Computed values

* HfOCl2 [R3m], at 0.5 GPa: LDA V/N 17 Å³ per atom
* Sc5Fe4Ga [P4/mmm]: PET-OMat-S (machine-learned potential) V/N 16 Å³ per atom